Simulation summary

Compound; Symmetry; Theory; Absorption cross section per unit volume of a small sphere in water from 400 to 700 nm [μm²/μm³]; Absorption cross section per unit volume of a small sphere in water from 700 to 1350 nm [μm²/μm³]
Pd₃Sr₄Ge; Pmm2; r2SCAN; 24; 8.4